Computed values

Within LDA, a sheet of Ta3CrTe4Se4 (remark: not the ground state) is found to have an average distance from each atom to its closest neighbor of 2.559 Å, a separation of the outermost nuclei along the surface normal of 3.957 Å, a cell parameter a of 3.415 Å, a unit-cell edge length b of 12.02 Å, an average distance from Se to its 3 nearest neighbors of 2.527 Å and an average distance from Te to its 3 nearest neighbors of 2.745 Å. Within PBE, a PtNiTe2(10-10) slab (P-3m1, No. 164) (7.2 Å film) is found to have an average distance from each atom to its closest neighbor of 2.669 Å, a z_max − z_min of the slab's atomic positions of 5.756 Å and a closest atom–atom distance of 2.644 Å. Within r2SCAN, a LaPd2Ge2(100) slab (I4/mmm, No. 139) (4.3 Å film) is found to have an average distance from each atom to its closest neighbor of 2.559 Å, a z_max − z_min of the slab's atomic positions of 2.646 Å and a closest atom–atom distance of 2.489 Å. The (100) surface of Li2AgF6 (P42/mnm) (9.5 Å film) was studied in PBEsol, where its average distance from each atom to its closest neighbor equals 1.891 Å, its z_max − z_min of the slab's atomic positions equals 9.178 Å and its closest atom–atom distance equals 1.788 Å. an orthorhombic chromium vanadate(110) slab (9.3 Å film) was studied in PBE, where its average distance from each atom to its closest neighbor equals 1.739 Å, its z_max − z_min of the slab's atomic positions equals 7.578 Å and its closest atom–atom distance equals 1.674 Å. The (100) surface of TiMoC (I-4m2) (8.5 Å film) was studied in r2SCAN, where its average distance from each atom to its closest neighbor equals 2.041 Å, its z_max − z_min of the slab's atomic positions equals 6.639 Å and its closest atom–atom distance equals 1.986 Å. Within LDA, an InGaN2(11-20) slab (P3m1, No. 156) (6.6 Å film) is found to have an average distance from each atom to its closest neighbor of 1.922 Å, a z_max − z_min of the slab's atomic positions of 5.264 Å and a closest atom–atom distance of 1.830 Å. Within PBEsol, an A-gadolinium oxide(0001) slab (5.8 Å film) is found to have an average distance from each atom to its closest neighbor of 2.303 Å, a z_max − z_min of the slab's atomic positions of 4.172 Å and a closest atom–atom distance of 2.232 Å. A two-dimensional (2D) nanosheet of BiSc3Se2Te2S2 was studied in PBE, where its average distance from each atom to its closest neighbor equals 2.668 Å, its separation of the outermost nuclei along the surface normal equals 6.895 Å, its cell parameter a equals 3.979 Å, its unit-cell edge length b equals 6.927 Å, its average distance from Te to its 3 nearest neighbors equals 2.880 Å and its average distance from S to its 3 nearest neighbors equals 2.573 Å. Within r2SCAN, an alpha-molybdenum diboride(10-11) slab (4.1 Å film) is found to have an average distance from each atom to its closest neighbor of 1.842 Å, a z_max − z_min of the slab's atomic positions of 2.582 Å and a closest atom–atom distance of 1.657 Å. The (010) surface of FeSb2 (Pnnm) (9.6 Å film) was studied in PBEsol (remark: doubtful), where its average distance from each atom to its closest neighbor equals 2.480 Å, its z_max − z_min of the slab's atomic positions equals 8.419 Å and its closest atom–atom distance equals 2.419 Å. A two-dimensional (2D) nanosheet of Ta2VS6 was studied in PBEsol, where its average distance from each atom to its closest neighbor equals 2.387 Å, its separation of the outermost nuclei along the surface normal equals 3.061 Å, its cell parameter a equals 5.624 Å, its average distance from Ta to its 6 nearest neighbors equals 2.446 Å and its average distance from V to its 6 nearest neighbors equals 2.370 Å. Within PBE, a Ti2N2O(010) slab (Cmc21, No. 36) (6.1 Å film) is found to have an average distance from each atom to its closest neighbor of 1.809 Å, a z_max − z_min of the slab's atomic positions of 5.856 Å and a closest atom–atom distance of 1.762 Å. A two-dimensional (2D) nanosheet of HfSnS2Se2 (P2/m, No. 10) (3 layers) was studied in PBE+D3(BJ), where its average distance from each atom to its closest neighbor equals 2.600 Å, its separation of the outermost nuclei along the surface normal equals 15.34 Å and its average spacing between adjacent layers equals 6.026 Å. Within PBE, the (001) surface of Ti2Ag (I4/mmm) (12.1 Å film) is found to have an average distance from each atom to its closest neighbor of 2.858 Å, a z_max − z_min of the slab's atomic positions of 9.993 Å and a closest atom–atom distance of 2.794 Å. Within PBE, a rhombohedral antimony(11-20) slab (6.6 Å film) is found to have an average distance from each atom to its closest neighbor of 2.801 Å, a z_max − z_min of the slab's atomic positions of 4.093 Å and a closest atom–atom distance of 2.695 Å. Within LDA, a ScZr2C3(001) slab (I4/mmm, No. 139) (6.9 Å film) is found to have an average distance from each atom to its closest neighbor of 2.247 Å, a z_max − z_min of the slab's atomic positions of 4.540 Å and a closest atom–atom distance of 2.224 Å. A two-dimensional (2D) nanosheet of HfSSe (C2/m, No. 12) (2 layers) was studied in r2SCAN+D3(BJ), where its average distance from each atom to its closest neighbor equals 2.577 Å, its separation of the outermost nuclei along the surface normal equals 9.321 Å and its average spacing between adjacent layers equals 6.117 Å. The (010) surface of MgCd4STe4 (Cm) (4.6 Å film) was studied in r2SCAN, where its average distance from each atom to its closest neighbor equals 2.638 Å, its z_max − z_min of the slab's atomic positions equals 3.141 Å and its closest atom–atom distance equals 2.466 Å. Within PBEsol, the (001) surface of PdSi (Pmmn) (10.0 Å film) is found to have an average distance from each atom to its closest neighbor of 2.427 Å, a z_max − z_min of the slab's atomic positions of 8.102 Å and a closest atom–atom distance of 2.370 Å. a rutile vanadium dioxide(100) slab (11.5 Å film) was studied in PBE, where its average distance from each atom to its closest neighbor equals 1.856 Å, its z_max − z_min of the slab's atomic positions equals 11.13 Å and its closest atom–atom distance equals 1.749 Å. Within PBE, a TaVN2(11-20) slab (P-6m2, No. 187) (8.6 Å film) is found to have an average distance from each atom to its closest neighbor of 2.050 Å, a z_max − z_min of the slab's atomic positions of 7.160 Å and a closest atom–atom distance of 1.925 Å. Within PBEsol, a MnFeCo(100) slab (Fmm2, No. 42) (6.8 Å film) is found to have an average distance from each atom to its closest neighbor of 2.361 Å, a z_max − z_min of the slab's atomic positions of 5.856 Å and a closest atom–atom distance of 2.291 Å. Within PBEsol, a HgZnSSe(11-20) slab (R3m, No. 160) (12.2 Å film) is found to have an average distance from each atom to its closest neighbor of 2.371 Å, a z_max − z_min of the slab's atomic positions of 10.71 Å and a closest atom–atom distance of 2.256 Å.